Calculated properties

amorphous indium-gallium oxide (1:2 In:Ga), Ga atom (bonded to 4 O and 1 H; to 4 O without the defect; 1.89 Å from the defect) at interstitial H (charge -1; as H on metal; nearest metals In at 1.8 Å, Ga at 1.9 Å, Ga at 2.6 Å, In at 2.7 Å and Ga at 3.2 Å) by HSE06 on r2SCAN geometries (remark: such values missed their lab check; a learned potential made the glass; usually not the lowest form at this charge) => nuclear quadrupole coupling constant C_Q of ⁷¹Ga 21.8 MHz
amorphous gallium-zinc oxide (2:1 Ga:Zn), Ga atom (bonded to 5 O; to 4 O without the defect; 3.62 Å from the defect) at an O vacancy (charge +2; the missing O was bonded to 2 Ga and 1 Zn; nearest metals Ga at 1.9 Å, Ga at 2.0 Å, Zn at 2.0 Å, Zn at 3.2 Å and Ga at 3.3 Å) by HSE06 on r2SCAN geometries (remark: such values missed their lab check; a learned potential made the glass; includes a lasting rearrangement of the glass) => nuclear quadrupole coupling constant C_Q of ⁷¹Ga 13.4 MHz
a-InGaZnO (In:Ga:Zn = 4:1:1), Ga atom (bonded to 5 O; 3.75 Å from the defect) at an O vacancy (charge +2; the missing O was bonded to 4 In; nearest metals In at 2.0 Å, In at 2.6 Å, In at 2.6 Å, In at 2.7 Å and In at 3.6 Å) by LAK on r2SCAN geometries (remark: such values missed their lab check; a learned potential made the glass; includes a lasting rearrangement of the glass) => nuclear quadrupole coupling constant C_Q of ⁷¹Ga 9.2 MHz
amorphous Ga-Zn oxide (Ga:Zn = 1:1), Ga atom (neighbours O at 1.80, 1.85 and 1.87 Å; H at 1.57 Å; nearest metal Zn at 3.00 Å; 1.57 Å from the defect) at an O vacancy holding two H (charge 0; as two H on metals; the missing O was bonded to 2 Ga and 1 Zn; nearest metals Ga at 1.7 Å, Ga at 2.0 Å, Zn at 2.4 Å, Zn at 3.0 Å and Zn at 3.3 Å) by DFT (r2SCAN) (remark: such values missed their lab check; a learned potential made the glass) => nuclear quadrupole coupling constant C_Q of ⁷¹Ga -8.8 MHz, EFG tensor asymmetry 0.58
amorphous indium-gallium oxide (1:1 In:Ga), Ga atom (bonded to 6 O; 3.72 Å from the defect) at an O vacancy with one H 3.3 Å away (charge -1; as H on metal; the missing O was bonded to 1 In and 2 Ga; the metals nearest to the vacant site are In at 1.5 Å, Ga at 1.7 Å, Ga at 2.7 Å, Ga at 3.5 Å and In at 3.7 Å) by HSE06 on r2SCAN geometries (remark: such values missed their lab check; a learned potential made the glass; metals trap two of the electrons, and in HSE06 such forms are almost never as stable as charge +1) => nuclear quadrupole coupling constant C_Q of ⁷¹Ga -18.0 MHz
a-InGaZnO (In:Ga:Zn = 1:2:1), Ga atom (bonded to 4 O at 1.80 to 1.92 Å) (the higher in coupling of 2 such), defect-free, quenched sample 5 by DFT (r2SCAN) (remark: such values missed their lab check; a learned potential made the glass) => nuclear quadrupole coupling constant C_Q of ⁷¹Ga 22.5 MHz, EFG tensor asymmetry 0.81
amorphous Ga2O3, Ga atom (bonded to 5 O; 3.36 Å from the defect) at an O vacancy with one H 2.6 Å away (charge -1; as H on metal; the missing O was bonded to 4 Ga; the metals nearest to the vacant site are Ga at 1.5 Å, Ga at 1.8 Å, Ga at 2.3 Å, Ga at 2.3 Å and Ga at 3.3 Å) by DFT (r2SCAN) (remark: such values missed their lab check; a learned potential made the glass; metals trap two of the electrons) => nuclear quadrupole coupling constant C_Q of ⁷¹Ga -16.2 MHz, EFG tensor asymmetry 0.06
amorphous indium-gallium oxide (1:5 In:Ga), Ga atom (bonded to 5 O; 3.71 Å from the defect) at interstitial H (charge -1; as a hydroxyl; nearest metals Ga at 2.3 Å, Ga at 2.8 Å, Ga at 2.8 Å, Ga at 2.8 Å and Ga at 3.2 Å) by DFT (r2SCAN) (remark: such values missed their lab check; a learned potential made the glass; the structure isn't a minimum in HSE06; metals trap two of the electrons, and in HSE06 such forms are almost never as stable as charge +1; the sign means little, as η is near 1) => nuclear quadrupole coupling constant C_Q of ⁷¹Ga 10.5 MHz, EFG tensor asymmetry 0.90